Computed values

Compound & Space group & System & Theory & Remark & Result \\
\hline
amorphous Ga-Zn mixed oxide with a molar Ga-to-Zn ratio of 1:2 & - & Zn atom (with a share of the trapped electrons; neighbours O at 2.02, 2.12 and 2.18 Å; nearest metal Ga at 2.40 Å; 1.76 Å from the defect) at an O vacancy holding one H (charge -1; as H on metal; the missing O was bonded to 2 Ga and 1 Zn; nearest metals Zn at 1.8 Å, Ga at 1.9 Å, Ga at 2.1 Å, Zn at 2.7 Å and Ga at 3.4 Å) & r2SCAN & a learned potential made the glass; metals trap two of the electrons, and in HSE06 such forms are almost never as stable as charge +1 & Δn$_{s}$ in the atomic sphere relative to the same atom without the defect 0.09 \\
O_i near the SiO$_{2}$/4H-SiC(11$\bar{2}$0) interface & - & 0.6 Å into the amorphous SiO2 from interface 1, bonded to 2 Si at charge +2, bonded to 2 Si at charge -2 & HSE06 & one site in one model; its rebonding leaves an atom further out short of a bond; the defect moves or rebonds away from this site; not converged with the cell's size; its depth differs with its charge; this method missed its lab check & defect effective U parameter centered on charge state -1 -0.82 eV \\
hexagonal NbB$_{2}$ & P6/mmm & Hf$_{Nb}$ defect & RPBE on r2SCAN geometries & not checked against measurements & dissolution energy of Hf with elemental bulk Hf and Nb as reference states -0.76 eV \\
Ce-doped polar orthorhombic ZrO$_{2}$ (Pca2₁) with Ce on 6.25% of cation sites & - & (001) film at +2% biaxial strain, one quasi-random Zr30Ce2O64 cell, uniform polarization reversal with oxygen crossing the cation planes, through Pbcm & r2SCAN+rVV10 & - & mean anion displacement between the two polarization states, relative to the cations 0.756 Å; path-averaged dynamical charge of the anion -2.09 e \\
nitrogen substituting for oxygen together with added hydrogen near the amorphous SiO$_{2}$/amorphous InGaZnO$_{4}$ interface & - & 1.3 Å into the amorphous InGaZnO4 from interface 1 & HISS & one site in one model; one charge is only metastable; the glass itself may hold the carrier; the passivant doesn't stay bonded at the defect; includes a wider rearrangement of the stack; an unsure charge correction; the same calculation in HSE06 missed its lab check & Fermi level above the amorphous InGaZnO$_{4}$ VBM at which charge states +5 and +4 have equal formation energy 3.64 eV \\
hexagonal Hf & P6$_{3}$/mmc & one fluorine atom captured by a single vacancy, vacancies in equilibrium, under 1 bar each of HF and H2, if no compound forms & r2SCAN & not checked against measurements & base-10 logarithm of the solid solubility of fluorine at 100 °C in atoms per matrix atom -12.6; base-10 logarithm of the solid solubility of fluorine at 400 °C in atoms per matrix atom -8.5; base-10 logarithm of the solid solubility of fluorine at 800 °C in atoms per matrix atom -6.6 \\
4H-SiC & P6$_{3}$mc & Mg$_{Si}$-C$_{i}$ complex, on the quasi-cubic site of Si, net spin 0 μB at charge +2 and 1 μB at charge +1, in a metastable form at charge +2 & r2SCAN & it has rearranged away from the named sites; the same atoms are lower as another defect; such values missed their lab check & reorganization energy in charge state +2, from the optimized geometry of charge state +1 0.46 eV; Huang–Rhys factor S for relaxation in charge state +2 from the geometry of charge state +1 7.3; effective vibrational quantum ħΩ at charge +2 along the generalized coordinate Q between charge states +2 and +1 57 meV; reorganization energy in charge state +1, from the optimized geometry of charge state +2 0.48 eV; Huang–Rhys factor S for relaxation in charge state +1 from the geometry of charge state +2 7.8; effective vibrational quantum ħΩ at charge +1 along the generalized coordinate Q between charge states +2 and +1 55 meV \\
Pca2_1 HfO$_{2}$:Sr with 3.12% Sr on the cation sublattice and 1.56% compensating plus 1.56% uncompensated V_O on the O sublattice & - & stress-free, one quasi-random Hf31SrO62 cell & r2SCAN+rVV10 & - & mean q$_{B}$(Sr) 1.59 e; mean q$_{B}$(Hf) 2.68 e; mean q$_{B}$(O) -1.37 e \\
cubic HfN & Fm$\bar{3}$m & iron diffusion by exchange with a vacancy, on Hf's site, paired with a vacancy of Hf & optB86b-vdW on r2SCAN geometries & not checked against measurements; activation energies built on it missed their lab check & migration energy for three-dimensional diffusion 3.08 eV; highest transition-state energy among the impurity hops, referenced to the ground-state impurity–vacancy complex 3.08 eV \\
substrate-free HfO$_{2}$ film 6 cation layers thick, cut parallel to the (001) plane of the monoclinic P21/c crystal & - & 2×1 cell, bare, doped with 1 Zr for Hf per 53 Å² cell, dopants in the outermost cation layer & r2SCAN+rVV10 & not checked against measurements & mean effective co-ordination number of zirconium 4.5; avg. bond length (Zr) 2.048 Å; average Bader effective charge of Zr 2.60 e; mean bond-vector change far from the dopant atoms 0.00 Å \\
non-crystalline In–Ga–Zn oxide with [In]:[Ga]:[Zn] = 1:4:1 & - & O atom (bonded to 1 In, 2 Ga and 1 Zn; 2.75 Å from the defect) at an O vacancy holding two H (charge +2; as one H on metal and a hydroxyl; the missing O was bonded to 3 Ga and 1 Zn; nearest metals Ga at 1.8 Å, Ga at 2.0 Å, Ga at 2.4 Å, Zn at 2.7 Å and Ga at 3.5 Å) & HSE06 on r2SCAN geometries & such values missed their lab check; a learned potential made the glass & C_Q(¹⁷O) -2.69 MHz \\
Pb2ZrTiO6 & R3m & Co on Zr's site & HSE06 & less sure for a partly filled d or f shell; a charge may not be stable; the host's gap is unsure; this method missed its lab check & (3−/2−) CTL above the VBM 3.75 eV; (3−/2−) CTL below the CBM 0.16 eV \\